Computed values

| formula | space group | theory | DOS at the Fermi level [per eV per atom] |
|---|---|---|---|
| TiMnRuIr | F-43m | r²SCAN | 0.84 |
| WCr2B4 | Immm | r²SCAN | 0.29 |
| A-site-ordered Mn2PrBaO6 | - | r2SCAN+U | 0.094 |
| NiCu5Al2 | Pbam | r²SCAN | 0.37 |
| Sn2Pt3PdLa2 | #156 | r²SCAN | 0.53 |
| PtNi2Y2 | #71 | r²SCAN | 0.93 |
| Sn4Pt2Ni | #166 | r²SCAN | 0.32 |
| Fe2LaSiC | #63 | r²SCAN | 0.39 |
| Ru5VSc2Si2 | #127 | r²SCAN | 0.45 |
| Au2PdMg2 | #12 | r²SCAN | 0.24 |
| Al4AuSc5 | #123 | r²SCAN | 0.50 |
| Mn5V3Ti4 | #38 | r²SCAN | 0.48 |
| AuBaP | #63 | r2SCAN+rVV10 | 0.009 |
| Mg3In12Sn | P4/mmm | r²SCAN | 0.40 |
| Ti6O2N | Pnnm | r²SCAN | 0.45 |
| Cu9SrSi4 | #140 | r²SCAN | 0.16 |